DFT results

Crystal & Symmetry & Case & Method & Remark & Result \\
\hline
hexagonal ordered CaMg$_{0.5}$Zn$_{1.5}$ & No. 194 & Ag substitutional on Mg, 1-in-6 replacement & LDA & doubtful: it includes the strain energy of another functional's geometry & substitutional energy -0.5 eV \\
rhombohedral lanthanum yttrium phosphide (LaYP$_{2}$) & No. 166 & (11$\bar{2}$0) slab, d$_{slab}$ = 10.2 Å & LDA & - & workfunction 3.8 eV \\
cubic ordered Mg$_{0.5}$Zn$_{0.5}$Ag(110) surface & No. 225 & d$_{slab}$ = 4.5 Å & HSE06 & - & computed band gap 0.0 eV \\
tetragonal barium gallium aluminum silicide (Ba$_{2}$GaAl$_{4}$Si$_{3}$) & No. 115 & neutral missing Ba atom, vs. pure elements, 30 atoms/cell & optB86b-vdW & doubtful: it includes the strain energy of another functional's geometry & E$_{f}$ 2.6 eV \\
triclinic gadolinium vanadium oxide (Gd$_{2}$V$_{2}$O$_{7}$) & No. 2 & - & HSE06 & not the ground state & computed gap between the highest occupied and lowest unoccupied levels 2.366 eV; largest local spin magnetic moment μ$_{spin}$ 6.923 Bohr magnetons \\
orthorhombic calcium thiosilicate & No. 70 & - & HSE03 & - & computed min. direct gap 3.661 eV \\
SrRu2BGe2 & P4/mmm & neutral C interstitial, 24-atom cell & r2SCAN & - & DOS near E$_{F}$ (about ±0.4 eV) 0.253 states/eV per atom \\
cubic intermetallic Zr$_{2}$MoRh & No. 225 & neutral antisite Zr on the Rh sublattice, periodic cell with 32 atoms & r2SCAN & - & average outward displacement of the defect's nearest neighbors 0.093 Å; max. displacement of host atoms 0.093 Å \\